First-principles data

Q: What does revTPSS give for PdGeS2Se (C2/m) (+1.5% (010) biaxial strain, out-of-plane dimension fixed)?
A: The effective mass of electrons is 0.43 m0.

Q: What does GGA-PBEsol give for Ga5P2AsSb2 (Imm2)?
A: The lowest q = 0 optical phonon frequency ν_opt (minus sign if imaginary) is 45.48 cm⁻¹.

Q: What does r2SCAN+rVV10 give for K2HfBr5I (I4mm) (with the lattice vectors of Tl2HfBr5I)?
A: The mean NN distance is 2.861 Å and the average K-site bond length (14 nearest neighbors) is 3.870 Å.

Task: estimate the r²SCAN result for RuSn2 (I4/mcm) (-2.4% axial strain along [100] at fixed cross-section).
Answer: mean NN distance 2.761 Å, minimum distance from Ru to its nearest neighbors 2.761 Å and longest Ru–neighbour distance in the first coordination sphere 2.885 Å

Q: What does HSE give for hexagonal delafossite YCuO2?
A: The calculated VBM–CBM gap is 3.99 eV.
When YCuO2 (phase not stated) is measured, the optical gap is 3.5 eV.

Q: What does r2SCAN+D3(BJ) give for H3PO4 (Cm) (at 2 GPa)?
A: The effective mass of electrons is 0.49 m0.

Task: estimate the HSE06+D3 result for CO2 (Pbcn) (at 1 GPa).
Answer: calculated VBM–CBM gap 8.41 eV

Task: estimate the r²SCAN result for AlGaO3 (C2/c) (-1.6% (001) biaxial strain).
Answer: a 9.199 Å, length of lattice vector b 8.343 Å, c-axis lattice parameter 5.056 Å, density ρ 4.994 g cm⁻³, mean NN distance 1.836 Å and minimum distance from Ga to its nearest neighbors 1.808 Å